## AuAlPI (No. 160)
PBE+D3(BJ) results
density: 7.447 g/cm³
mean NN distance: 2.631 Å
lattice parameter a: 3.867 Å
c lattice constant: 19.72 Å
average distance from the I site to its 3 nearest neighbors: 3.025 Å

## ScVSi₂ (No. 26), +3% uniaxial strain along [001]
DFT (r2SCAN) results
average DOS within approximately ±0.2 eV of the Fermi level: 0.342 states/eV per atom

## Nb2CrN3 (P-6m2), at 4 GPa
LAK results
remark: doubtful
average DOS within approximately ±0.2 eV of the Fermi level: 0.439 states/eV per atom

## HfVSe₂Te₂, sheet, +1% uniaxial strain along a shortest lattice vector
DFT (PBEsol) results
remark: doubtful
E_vac − EF: 5.22 eV